Computed values

lithium grain-boundary diffusion along the CSL Σ5 (310)[001] symmetric tilt boundary in face-centred cubic rhodium | r2SCAN (remark: this method missed its lab check) | segregation energy from the Rh lattice interior, most stable bulk site as reference (negative = stable segregation) -0.30 eV